DFT results

Crystal; Symmetry; Theory; Result
V4AlTe8; F-43m; SevenNet-0 (machine-learned potential); bulk modulus 18 GPa
K₂O₉Ti₃V; C2/m; PBE+U; net magnetic moment 0.07 μB/atom